Calculated properties

GGA-PBEsol gives S-site As (As(S)) (site 4 of 4) in a sheet of WMo4S4Se6 (25% As) a calculated width of the largest electronic gap close to EF of 1.126 eV and a calculated electronic gap between occupied and empty levels of 0.000 eV.

rMS-RPBEl predicts that a neutral Hf interstitial in Hf4GeC2S (space group P-6m2) (32-atom cell, from the pure elements) (remark: doubtful: it includes the strain energy of another functional's geometry) has a formation energy of 2.44 eV.

vdW-DF2 gives V5Pd (space group C2/m) a DOS within ~0.4 eV of EF of 1.089 states/eV per atom.

GGA-PBEsol predicts that Pd substituting for Pt in PtAg3 (space group Pm-3m) (1 in 8) has an energy of substitution of -0.27 eV.

r²SCAN gives the Mg3BN3(110) surface (space group P4/mmm) (4.4 Å film) a surface formation energy of 0.85 J m⁻².

r²SCAN gives a neutral Cs monovacancy (V(Cs)) (4-fold site) in Cs4NiAs2 (space group R-3m) (28-atom cell, from the pure elements) a formation energy of 1.75 eV.

TM predicts that NbAuAl (space group I4mm) has a DOS within ~0.4 eV of EF of 0.491 states/eV per atom.

r2SCAN+D3(BJ) gives Pt5Se9Te (space group Cm) a ΔEf of -0.43 eV atom⁻¹.